With r2SCAN+rVV10, we obtain for TlBiSiS4 (P21/c) a ΔH_f of -0.65 eV/atom.
Calculations on K3Cu2VCl9 (P-3m1, #164) with r2SCAN+U yield a ΔH_f of -1.52 eV/atom.
Calculations on Sc2TeS (P63/mmc, #194) with r²SCAN yield a ΔH_f of -1.76 eV/atom.
With r2SCAN+rVV10, we obtain for C7H12Cl6N6O6 (C2, #5) a ΔH_f of -0.58 eV/atom.
With r²SCAN, we obtain for Ag2Au5Zn2In (P4/mbm, #127) a ΔH_f of -0.12 eV/atom.
Calculations on BaGa12Ge4 (Im-3, #204) with r²SCAN yield a ΔH_f of -0.04 eV/atom.
Calculations on Ti4Nb3Rh (Pmmm, #47) with r²SCAN yield a ΔH_f of -0.17 eV/atom.
With r²SCAN, we obtain for ScHfIr4Si2 (Amm2, #38) a ΔH_f of -0.96 eV/atom.
Calculations on C12H10O2S2 (P21/c, #14) with r2SCAN+rVV10 yield a ΔH_f of -0.11 eV/atom.
With r²SCAN, we obtain for Ti3TaMn8 (P3m1) a ΔH_f of -0.12 eV/atom.
Calculations on Pd2ZnIn (Fm-3m, #225) with r²SCAN yield a ΔH_f of -0.56 eV/atom.
With r2SCAN+rVV10, we obtain for CaLa4P5 (Immm) a ΔH_f of -1.63 eV/atom.
Calculations on Li4Y3PaSe8 (R-3m, #166) with r²SCAN yield a ΔH_f of -1.83 eV/atom.
With r2SCAN+rVV10, we obtain for LiTl2RhCl6 (P-3m1) a ΔH_f of -1.32 eV/atom.
Calculations on C6H10AuCl (P41, #76) with r2SCAN+rVV10 yield a ΔH_f of -0.07 eV/atom.
Calculations on Na4Sr3As4 (Immm, #71) with r2SCAN+rVV10 yield a ΔH_f of -0.91 eV/atom.
With r²SCAN, we obtain for LaSnF5 (C2/c, #15) a ΔH_f of -3.46 eV/atom.
With r²SCAN, we obtain for Cr2Ni9Ga (P4/mmm) a ΔH_f of -0.08 eV/atom.
Calculations on C10H12Cl4MnN2 (P-1) with r2SCAN+rVV10 yield a ΔH_f of -0.33 eV/atom.
With r2SCAN+rVV10, we obtain for Ba2CdS2I2 (I4/mmm, #139) a ΔH_f of -1.82 eV/atom.
Calculations on KSrF4 (I41/amd) with r²SCAN yield a ΔH_f of -3.05 eV/atom.
With r2SCAN+rVV10, we obtain for C10H8N2O4 (C2/c, #15) a ΔH_f of -0.23 eV/atom.
With r²SCAN, we obtain for Cu2ZnGa (Fm-3m) a ΔH_f of -0.08 eV/atom.
With r²SCAN, we obtain for Zr3FeAl3Ge2 (P-62m, #189) a ΔH_f of -0.62 eV/atom.
With r2SCAN+rVV10, we obtain for KTcCl5 (P-1, #2) a ΔH_f of -1.42 eV/atom.
With r2SCAN+rVV10, we obtain for C24H22ClNO3 (P1, #1) a ΔH_f of -0.12 eV/atom.
With r²SCAN, we obtain for VCrC (P21/c, #14) a ΔH_f of -0.28 eV/atom.
With r²SCAN, we obtain for NiPd3Cu4 (P4/mmm, #123) a ΔH_f of -0.06 eV/atom.
Calculations on CsNa2SbO4 (I-42m, #121) with r²SCAN yield a ΔH_f of -1.72 eV/atom.
With r²SCAN, we obtain for SrZn6Al4 (P-6m2) a ΔH_f of -0.08 eV/atom.
With r²SCAN, we obtain for Zr2CuAs (P21/m, #11) a ΔH_f of -0.81 eV/atom.
Calculations on LaAgAs2 (Fmm2, #42) with r²SCAN yield a ΔH_f of -0.95 eV/atom.